Calculated properties

Compound & Space group & Method & Result \\
\hline
CaLa$_{3}$Mg$_{4}$ & #47 & DFT (r2SCAN) & elastic constant C$_{11}$ 41.4 GPa; elastic constant C$_{12}$ 25.6 GPa; elastic constant C$_{13}$ 27.4 GPa; elastic constant C$_{22}$ 68.6 GPa; elastic constant C$_{23}$ 0.4 GPa; elastic constant C$_{33}$ 68.1 GPa \\
Co$_{7}$Ni$_{5}$ & #25 & DFT (r2SCAN) & elastic constant C$_{44}$ 149 GPa; elastic constant C$_{55}$ 143 GPa; elastic constant C$_{66}$ 45.9 GPa \\
Mg$_{3}$Rh$_{4}$Ga & #166 & DFT (r2SCAN) & elastic constant C$_{11}$ 254 GPa; elastic constant C$_{12}$ 99.5 GPa; elastic constant C$_{13}$ 89.7 GPa; elastic constant C$_{33}$ 266 GPa; elastic constant C$_{44}$ 70.3 GPa; elastic constant C$_{14}$ -8.7 GPa \\
V$_{2}$WPt$_{8}$ & #12 & DFT (r2SCAN) & elastic constant C$_{46}$ 5.1 GPa \\